r2SCAN on HSE06 geometries gives Ge on Ga's site next to Li on Ga's site in wurtzite GaN (P63mc) (charge 0, spin 1/2, about Cs symmetry, nucleus: N with 4 Ga at 1.95 Å, 2.99 Å from the atom with the most spin) (remark: in a test radical the isotropic part was over 25% off the all-electron value) a ¹⁴N Fermi contact hyperfine constant of 4.61 MHz and a ¹⁴N anisotropic hyperfine constant b (A∥ = a + 2b) of 2.89 MHz.
r2SCAN on HSE06 geometries predicts that a defect pair of an oxygen substitutional on nitrogen and a carbon substitutional on nitrogen in wurtzite aluminum nitride (charge -1, spin 1/2, about Cs symmetry, nucleus: N with 4 Al at 1.87 to 1.90 Å, 1.9 Å from the atom with the most spin, mean of 2 alike) (remark: this charge is never the stable one; in a test radical the isotropic part was over 25% off the all-electron value) has a ¹⁴N Fermi contact hyperfine constant of 31.8 MHz and a ¹⁴N anisotropic hyperfine constant b (A∥ = a + 2b) of 1.98 MHz.